| Formula | Symmetry | Functional | Absorptive part ε_2 of the interband dielectric function averaged from 800 to 2500 nm |
|---|---|---|---|
| Sc4MgZnGa2 | R-3m, No. 166 | r2SCAN meta-GGA | 21 |
| YIr2Ge2 | I4/mmm, No. 139 | r2SCAN meta-GGA | 23 |